Simulation summary

- C-type yttria, O$_{i}$–O$_{i}$ complex, charge -1, spin 1/2, about C1 symmetry, nucleus: O with 1 O at 1.46 Å and 3 Y at 2.21 to 2.39 Å, part of the defect, 5.63 Å from the atom with the most spin: HSE06 (remark: this charge is never the stable one) isotropic hyperfine interaction with the oxygen-17 nucleus -0.03 MHz, ¹⁷O dipolar hyperfine coupling T (A∥ = a$_{iso}$ + 2T) -0.16 MHz, ¹⁷O quadrupole coupling constant -18.3 MHz, EFG asymmetry parameter η 0.04, Voronoi atomic spin population ρ 0.000 electrons
- 4H-silicon carbide (space group #186), point defect Ir$_{i}$, 4H stacking, Q = +2 e, electron spin 1/2, symmetry ≈ Cs: HSE06 (remark: this charge is never the stable one; sensitive to the k-mesh) total carbon spin population 0.27 electrons, total iridium spin population 0.47 electrons, total silicon spin population 0.26 electrons
- additional rhenium atom in the amorphous ZrB$_2$ matrix, initially placed in the largest voids and relaxed, averaged over sites: PBEsol on r2SCAN geometries (remark: the same calculation in r2SCAN missed its lab check; a learned potential made the glass; single hops understate the barrier to diffusion) E$_m$ of the easiest single hop 2.98 eV, E$_{sol}$(TS) of the lowest-barrier hop, ref. bulk Re 3.03 eV
- orthorhombic HfO$_2$ (hafnia) (space group #29), N$_{O}$–N$_{O}$ complex, charge +1, spin 1/2, on the O site with 3 Hf at a mean 2.10 Å and the O site with 3 Hf at a mean 2.10 Å, about C1 symmetry, nucleus: Hf with 5 O at 2.03 to 2.19 Å and 2 N at 2.05 to 2.19 Å, 2.05 Å from the atom with the most spin: r2SCAN on HSE06 geometries (remark: the electron may be partly the host's own; the isotropic part lacks core polarization) isotropic hyperfine coupling constant of ¹⁷⁷Hf -15.5 MHz, axial part (A∥ − A$_{iso}$)/2 of the ¹⁷⁷Hf hyperfine tensor 1.48 MHz
- amorphous SiO2 with 4.1 F per nm², etch step (*O)3SiF + HF(g) + H2O(g) → (*O)2SiF2 + *OH + H2O(g) (HF breaking the Si-O back bond, with H2O as the proton's relay), at the Si that starts bonded to F at 1.56, O at 1.61, O at 1.62 and O at 1.64 Å, whose 1.64 Å bond breaks, 1.45 nm² cell: transition-state theory on r2SCAN+rVV10 (remark: this method missed its lab check on barriers; one patch of a glass that a learned potential made; one site of one small amorphous model; the surface is metastable, as it has a lower form) log₁₀ of the surface reaction rate constant k (s⁻¹) from the adsorbed state at 25 °C -3.4, log₁₀ of the surface reaction rate constant k (s⁻¹) from the adsorbed state at 250 °C 2.9, log₁₀ of the surface reaction rate constant k (s⁻¹) from the adsorbed state at 600 °C 6.2
- wurtzite aluminum nitride (space group #186), Mg$_{Al}$–Mg$_{Al}$ complex, charge -1, spin 1/2, about Cs symmetry, nucleus: N with 2 Al at 1.86 Å and 2 Mg at 2.07 to 2.14 Å, with the most spin: HSE06 ¹⁴N A-tensor eigenvalue of smallest magnitude -17.2 MHz, ¹⁴N HFC principal value A$_{ii}$ (second largest in magnitude) -17.7 MHz, A(¹⁴N) principal value (largest in magnitude) 82.0 MHz, core spin-polarisation contribution to the ¹⁴N Fermi contact term -32.8 MHz
- an extra Co atom in densified amorphous SiO2, charge -1, Fermi level at mid-gap, mean over cells' lowest sites: DD-PBE0 on r2SCAN geometries (remark: not checked against measurements; the glass is a bond-switching model) E$_{sol}$ (ref. free Co atom) 2.09 eV
- reaction Mo(CH2CHCH2)Cp(CO)2* + O* → MoCp(CO)2* + CH2CH(CH2)O* on Mo(321) precovered with 10.8 O per nm², 1.67 nm² of surface per periodic cell: harmonic transition-state theory on rev-vdW-DF2 (remark: this method missed its lab check on clean surfaces' barriers; an adsorbed state may be short-lived; it may split as it lands; the barrier may be far too high, as the path may not begin at the reactant's lowest pose; the surface itself rearranges; the program warned about an electronic state; the layer rearranges into a higher form than its reference, and a lower one may exist; the path's real top is probably higher; only an estimate, as no saddle converged; may be too fast, as any rise to the separated fragments isn't counted; further bonds break past the saddle) common logarithm of the rate constant of the forward reaction in s⁻¹ per site, at 200 °C and unit coverages -34.3, common logarithm of the rate constant of the forward reaction in s⁻¹ per site, at 300 °C and unit coverages -26.3, common logarithm of the rate constant of the forward reaction in s⁻¹ per site, at 400 °C and unit coverages -20.6
- gas-phase proton-transfer reaction AlH(CH$_3$O)(CH$_3$) + CH$_3$OH → AlH(CH$_3$O)$_2$ + CH$_4$: ωB97M-V//ωB97X-D3(BJ) reaction enthalpy ΔH$_r$ (298 K) -135.4 kJ/mol, Gibbs free energy change for the reaction at 100 °C and 1 bar -125.4 kJ/mol, Gibbs free energy change for the reaction at 200 °C and 1 bar -122.3 kJ/mol, Gibbs free energy change for the reaction at 300 °C and 1 bar -119.0 kJ/mol, Gibbs free energy change for the reaction at 400 °C and 1 bar -115.5 kJ/mol
- Si$_2$Cl$_6$/GaN(0001) with NH$_2$ and NH$_3$ on the top-layer Ga atoms in a 3:1 ratio, coverage 0.95 × 10¹⁴ cm⁻², molecular state: ωB97M-V//r2SCAN+rVV10 (remark: not checked against measurements; the slab has an unscreened polarization field; at best metastable, as a reacted form is lower in r2SCAN+rVV10) E$_{ads}$ (negative for stable adsorption) -0.59 eV
- pristine Cu$_2$O (111) facet, surface Cu atom (bonded to O, and to O of the adsorbate; 0.6 Å below the adsorbate-free surface's top heavy atom) beside intact adsorbed acetylacetone (enol), surface coverage 0.81 nm⁻²: r2SCAN+rVV10 (remark: another termination may be more stable; the surface is metastable, as it has a lower form; includes a rearrangement of the slab) bond distance R(Cu–O) 1.84 Å, Cu(surface)-O(adsorbate) bond distance 1.85 Å
- aqueous cleavage of the Si-O bond of Si(OSiH3)2(O⁻)-OSiH3 (a cluster model of SiO2 in an alkali) by water (helped by H3PO4), associative attack at 1 molar etchant, with 3 more water molecules included explicitly: ωB97M-V/SMD//B3LYP-D4 (remark: this method missed its lab check) gas-phase electronic contribution to the activation free energy at 25 °C 38.7 kJ/mol, continuum solvation contribution to ΔG‡ at 25 °C 9.4 kJ/mol, ZPE part of the Gibbs barrier (25 °C) -5.3 kJ/mol, thermal enthalpy part of the Gibbs energy barrier at 25 °C -6.3 kJ/mol, −TΔ‡S (25 °C) 17.9 kJ/mol
- Zn$_2$SnO$_4$ (P$_{4122}$) with 12.5% Sb substitution for Sn (1.5×10²¹ cm⁻³), neutral dopants on a regular lattice, r2SCAN cell of the dopant-free crystal, SOC off: HSE06 on r2SCAN geometries (remark: this method missed its lab check) Burstein–Moss shift of the undoped host at the same electron concentration in the rigid-band approximation 1.384 eV, rigid-band electron optical effective mass of the undoped host at equal carrier density 0.454 m_0, unscreened ħω_p (undoped host, rigid bands, same electron concentration) 2.17 eV
- amorphous Ga-Zn oxide (Ga:Zn = 1:5), O atom (neighbours Ga at 1.79 Å (which has 4 O), Zn at 1.92 Å (3 O), Zn at 1.93 Å (4 O); 2.71 Å from the defect) at an O vacancy (charge 0; the missing O was bonded to 1 Ga and 2 Zn; nearest metals Ga at 1.6 Å, Zn at 1.6 Å, Zn at 1.7 Å, Zn at 3.2 Å and Ga at 3.3 Å), 1 eV broadening, energy scale calibrated to ZnO's measured peak: r2SCAN with a full core hole (remark: not checked against measurements; a learned potential made the glass) σ$_{abs}$ at the only O K-edge peak 1.18 Mb
- zinc-blende GaP (space group F-43m), Nb on Ga's site, charge +1, spin 1/2, about D2d symmetry, nucleus: P with 3 Ga at 2.39 to 2.41 Å and 1 Nb at 2.42 Å, 2.42 Å from the atom with the most spin, mean of 4 alike: PBEsol on HSE06 geometries (remark: the isotropic part lacks core polarization; in a test radical the isotropic part was over 25% off the all-electron value) ³¹P isotropic hyperfine interaction a$_{iso}$ -39.6 MHz, dipolar ³¹P hyperfine coupling T (A∥ = A$_{iso}$ + 2T) -2.59 MHz
- (2×2)-O/Ru(0001), 0.25 ML in hcp hollow sites, band of the antisymmetric C-H stretch of CH3 bonded to N (the lower in wavenumber of 2 such; 4 modes per cell) at the reacting site after the step Ti(NMe2)4 → Ti(NMe2)3* + NMe2*, cell covering 1.0 square nanometres: rev-vdW-DF2 (remark: the product may have lower forms) d$_{avg}$ of the bonds involved in the stretching mode 1.111 Å
- reaction CpH* → cyclo[CCH2CHCHCH]* + H* on Hf/N-terminated HfN(100): rev-vdW-DF2 C-H bond length in the transition state (breaking bond) 1.75 Å, magnitude of the TS imaginary frequency with the slab atoms held fixed 683 cm^-1, total net Bader charge of the adsorbed species in the TS geometry -1.06 e, ΔZPE‡ (forward) -0.16 eV
- gaseous SbH2(NEtMe), name: (ethylmethylamido)dihydridoantimony: binary-encounter-Bethe (BEB) theory on G0W0 levels//ωB97X-D3(BJ) (remark: not checked against measurements) Maxwell-averaged electron ionisation rate coefficient ⟨σv⟩ at T$_e$ = 2 eV 6.5e-16 m³/s, Maxwell-averaged electron ionisation rate coefficient ⟨σv⟩ at T$_e$ = 3 eV 4.6e-15 m³/s, Maxwell-averaged electron ionisation rate coefficient ⟨σv⟩ at T$_e$ = 5 eV 2.7e-14 m³/s, Maxwell-averaged electron ionisation rate coefficient ⟨σv⟩ at T$_e$ = 10 eV 1.3e-13 m³/s
- hydroxylated wz-ZnO(0001) (5.6 μ-OH nm⁻²), C atom (in C8H21N2Sn; bonded to 3 H and N; one of 4 alike) of the adsorbed product of the step O-H* + Sn(tBu)(NMe2)3 → O-Sn(tBu)(NMe2)2* + HNMe2, surface coverage 0.92 nm⁻²: r2SCAN+rVV10 (remark: the slab has an unscreened polarization field; the product may have lower forms) minimum C–H bond length 1.09 Å, maximum C–H bond length 1.10 Å, bond distance R(C–N) 1.46 Å, z coordinate relative to the highest non-hydrogen atom of the slab without adsorbate 1.2 Å
- Ni(tmeda)Cl2 adsorbed on Al-terminated Ni2Al3(10-11), tmeda: tetramethylethylenediamine: detailed balance with unit sticking on r2SCAN+rVV10//rev-vdW-DF2 (remark: the same calculation in rev-vdW-DF2 missed its lab check on binding energies; may be bound too weakly, as this method favours another spin) log10 of the thermal desorption rate constant k$_{des}$ in s⁻¹ at 200 °C -29.5, log10 of the thermal desorption rate constant k$_{des}$ in s⁻¹ at 300 °C -21.4, log10 of the thermal desorption rate constant k$_{des}$ in s⁻¹ at 400 °C -15.6
- amorphous ternary oxide containing gallium and zinc in a mole ratio of 5 to 1, O atom (bonded to 3 Ga; 2.86 Å from the defect) at an O vacancy holding one H (charge +1; as H on metal; the missing O was bonded to 2 Ga and 1 Zn; nearest metals Ga at 1.6 Å, Zn at 2.3 Å, Ga at 2.8 Å, Ga at 2.8 Å and Ga at 3.2 Å): HSE06 on r2SCAN geometries (remark: such values missed their lab check; a learned potential made the glass) ¹⁷O quadrupole coupling constant (C_Q) 6.30 MHz
- the aqueous cleavage of the Ge-H bond of GeH2(GeH3)-H (a cluster model of germanium) by acid hydrolysis with H3O⁺, 3 further explicit waters, etchant at 1 mol/L, direct path with no adduct: LC-ωPBE-D3(BJ)/SMD//B3LYP-D4 (remark: this method missed its lab check; ωB97M-V's barriers for Ge and SiGe are far above those from measured etch rates) Δ‡G at 25 °C (greatest increase from the reactants or any preceding local minimum) 149.3 kJ/mol, log10 of the per-bond transition state theory rate in s⁻¹ at 25 °C in 1 M etchant -13.4
- B/P co-doped amorphous silica (3 B and 2 P per 14 Si, Si$_{28}$B$_6$P$_4$O$_{75}$ supercell), reaction B-O + CH3OH → B-OCH3 + H-O of one molecule with one B-O bond, one reaction site chosen for a low transition state: 1.37 Å bond, attacked B 3-fold coordinated by O, leaving O linked to 1 B and 1 Si at 125° from the bond: rev-vdW-DF2 on r2SCAN+rVV10 geometries (remark: the same calculation in r2SCAN+rVV10 missed its lab check on reaction energies; the glass is a bond-switching model) reaction energy relative to the gas-phase molecule and the pristine glass (negative = exothermic) -0.10 eV
- bare anatase TiO2(101), N atom (bonded to 3 F, and to Ti of the surface) of intact adsorbed NF3, coverage 0.86 per nm²: HSE06 ΔSCF on r2SCAN+rVV10 geometries (remark: not checked against measurements; at best metastable, as a reacted form is lower; less sure, as electrons probably drifted into a level that the hole pulls down) ΔE$_B$(N 1s) relative to N bound to 3 F in NF$_3$(g) -0.79 eV
- the reaction TiCpCl3* → TiCpCl2* + Cl* on Al-terminated γ-TiAl(110) precovered with 17.5 Al per nm², 1.37 nm² cell: rev-vdW-DF2 (remark: this method missed its lab check on clean surfaces' barriers; it binds differently on the clean surface; the clean surface's value is doubtful) transition-state destabilisation relative to the clean surface, both energies referenced to the gas (positive = less stable) -0.40 eV
- NF$_3$ on clean β-Si$_3$N$_4$(0001), coverage 0.67 per nm², reacted: split into N (on N) and 3 × F (on Si), 3 F-N bonds opened: r2SCAN+rVV10 (remark: not checked against measurements; the surface is metastable, as it has a lower form; other products may be lower) reactive adsorption energy from the gas (negative if exothermic) -13.16 eV
- hydroxylated bixbyite In2O3(111), with 3.4 bridging OH per nm², O atom (in C2H6InO; bonded to C and In; accepting an H bond from O) of the adsorbed product of the step O-InMe2* + H2O2 → O-InMe(OMe)* + H2O (earlier: InMe3 binds at O-H and loses Me as CH4), coverage 0.56 per nm²: PBEsol ΔSCF on r2SCAN+rVV10 geometries (remark: its lab check passed, but had no case like this; the product may have lower forms) O 1s BE (vs. E$_{vac}$ of the adsorbate-free surface, one-point calibration to experiment) 535.50 eV, ΔE$_B$(O 1s) relative to the substrate line 1.44 eV
- amorphous ternary oxide containing indium and gallium in a mole ratio of 2 to 1, Ga atom (with a share of the trapped electrons; neighbours O at 1.90, 1.97 and 2.02 Å; nearest metal In at 3.17 Å; 1.74 Å from the defect) at an O vacancy (charge 0; the missing O was bonded to 1 In and 2 Ga; nearest metals Ga at 1.7 Å, Ga at 2.0 Å, In at 2.4 Å, In at 2.9 Å and Ga at 3.7 Å): LAK ΔSCF on r2SCAN geometries (remark: not checked against measurements; a learned potential made the glass; it may ionize in a larger cell) ΔBE(Ga 2p) relative to the Ga mean in the defect-free film -0.89 eV
- amorphous In-Zn oxide (In:Zn = 5:1), O atom (bonded to 2 In and 2 Zn; 3.18 Å from the defect) at interstitial H (charge -1; as H on metal; nearest metals In at 1.9 Å, In at 2.0 Å, In at 2.9 Å, In at 3.1 Å and In at 3.3 Å): r2SCAN (remark: not checked against measurements; a learned potential made the glass; usually not the lowest form at this charge; includes a lasting rearrangement of the glass; without the cell's charged background, about 0.2 eV higher per unit of positive charge; with the core hole its sign may differ) O 1s BE shift (initial state only) vs. mean O BE of the defect-free film -0.15 eV, initial-state O 1s core-level binding energy shift relative to the same atom in the defect-free structure 0.17 eV
- monoclinic zirconium dioxide (space group #14), point defect N$_{O}$, O site with 3 Zr ligands, mean bond length 2.09 Å, net spin moment 1 μB when the charge is 0 and 0 μB when it is -1, metastable geometry at charge -1: r2SCAN (remark: one charge is never the lowest (negative U); such values missed their lab check) Franck–Condon shift d$_{FC}$ in charge state 0, from the geometry of charge state -1 1.00 eV, S$_{HR}$ in charge state 0, from the geometry of charge state -1 22, effective harmonic phonon energy of the q = 0 potential energy curve in the 0/-1 configuration coordinate diagram 38 meV, Franck–Condon shift d$_{FC}$ in charge state -1, from the geometry of charge state 0 1.06 eV, S$_{HR}$ in charge state -1, from the geometry of charge state 0 23, effective harmonic phonon energy of the q = -1 potential energy curve in the 0/-1 configuration coordinate diagram 40 meV
- zinc-blende Si$_{0.5}$Ge$_{0.5}$, point defect Zn$_{Si}$, an ordered alloy, charge 0, spin 1, about C3v symmetry, nucleus: Si with 4 Ge at 2.40 to 2.41 Å, 2.4 Å from the atom with the most spin, mean of 6 alike: DD-PBE0 on HSE06 geometries (remark: probably depends on the cell's size) Voronoi atomic spin population ρ 0.032 electrons
- the reaction N2H4* + Cl* → NH2NH* + HCl* on Ir(111) precovered with 7.8 Cl per nm², 1.03 nm² cell: harmonic transition-state theory on optB88-vdW//rev-vdW-DF2 (remark: the same calculation in rev-vdW-DF2 missed its lab check on clean surfaces' barriers; the barrier may be too high, as the path starts above the reactants' lowest state; the layer rearranges into a higher form than its reference, and a lower one may exist; the search may have missed a lower arrangement of the layer) log10 of the reverse rate constant in s⁻¹ at 300 °C, per site at unit coverages 9.8